1. MgHg2, (001) film, about 14 Å thick (on the ordered crystal's own axes): r²SCAN density of states within about 0.2 eV of the Fermi level 0.368 states/eV per atom
2. α-Bi2O3 (P21/c), (010) surface, 12.1 Å film: PBEsol ionization potential 5.08 eV
3. ordered NbMoS2.5Se1.5 (P3m1, No. 156): PBE+D3(BJ) formation energy -0.94 eV/atom
4. LiGaGe-type LiZnSb(10-10) slab, 15.5 Å film: HSE06@PBE calculated band gap 0.81 eV
5. MoN (P6_3/mmc, No. 194), Sb atom occupying a Mo lattice site (site 2 of 2), 25% Sb: WC density of states within about 0.4 eV of the Fermi level 0.287 states/eV per atom
6. ordered Cd0.5Zn0.5Se0.75Te0.25 (Pmm2, No. 25), Sb atom occupying a Se lattice site (site 2 of 2), 1 in 12: r²SCAN calculated widest gap near the Fermi level 0.803 eV, calculated gap between filled and empty levels 0.000 eV
7. In5GaAs2P4 (P1): WC (remark: doubtful: it includes the strain energy of another functional's geometry) formation energy -0.23 eV/atom
8. Ba2SrHf3O9 (P2/m), neutral O vacancy (site 3 of 4), 30-atom cell, from the pure elements: PBEsol formation energy 6.75 eV
9. NbSe2 (P6_3/mmc, No. 194), neutral Nb vacancy, 24-atom cell: PBE+D3(BJ) mean outward shift of the defect site's first shell of neighbours 0.029 Å, largest shift of a host atom 0.077 Å
10. TiGe2SiO8 (Pmmn, No. 59): LDA (remark: doubtful: it includes the strain energy of another functional's geometry) formation energy -2.65 eV/atom
11. KZnAs (P6_3/mmc, No. 194), neutral As vacancy, 24-atom cell, from the pure elements: PBEsol formation energy 3.05 eV
12. Ba2ZrSnO6 (P4/mmm), neutral O vacancy (next to 2 Sn), 30-atom cell, from the pure elements: PBE+rVV10L (remark: doubtful: it includes the strain energy of another functional's geometry) formation energy 4.44 eV
13. ordered W0.5Mo0.5SeTe (P-6m2, No. 187), Sb atom occupying a Mo lattice site, 1 in 4: PET-MAD-S 1.6 (machine-learned potential) (remark: doubtful: it includes the strain energy of another functional's geometry) substitution energy 3.35 eV
14. ordered Hf0.5Zr0.5O2(110) slab (I4_1/a, No. 88), 7.2 Å film: PBE ionization potential 5.94 eV
15. TaMo2 (Fmmm), (100) surface, 6.3 Å film: r²SCAN surface energy 3.55 J/m2
16. ordered ScIn0.5Ga0.5O3 (Cm, No. 8), neutral O vacancy (next to 2 Ga), 30-atom cell, from the pure elements: r2SCAN+D3(BJ)-ATM formation energy 5.38 eV
17. R-Nb2O5 (C2/m, No. 12): r²SCAN formation energy -2.94 eV/atom [lab value: Nb2O5 (monoclinic): formation enthalpy -1897 kJ/mol (298 K)]
18. Sc2Ni2In(100) slab (P4/mbm, No. 127), 10.6 Å film: PET-OMat-S (machine-learned potential) surface energy 1.38 J/m2
19. ordered Sn0.5Ge0.3Si0.2 (R3m, No. 160): PBEsol density of states within about 0.4 eV of the Fermi level 0.136 states/eV per atom
20. ordered Sn0.5Ge0.25Si0.25 (P3m1, No. 156), neutral Sn vacancy (site 3 of 4), 32-atom cell: PBEsol density of states within about 0.4 eV of the Fermi level 0.286 states/eV per atom
21. ordered In0.5Ga0.5P0.25As0.75 (R3m, No. 160), Se atom occupying an As lattice site (site 1 of 3), 1 in 12: PBE lattice constant a 4.200 Å, lattice constant c 41.11 Å, mean distance from the doped site to its 4 nearest neighbours 2.702 Å, change in volume per atom 1.078 %
22. MgMn2O4 (Fddd, No. 70), Sn atom occupying a Mn lattice site, 1 in 8: PBEsol substitution energy 1.16 eV
23. WSTe (P6_3mc, No. 186), 2D sheet, 2 layers: vdW-DF-cx (remark: doubtful) ionization potential 3.33 eV
24. ordered HgSe0.5Te0.5(11-20) slab (R3m, No. 160), 6.7 Å film: PBE+D3 calculated smallest direct gap 1.139 eV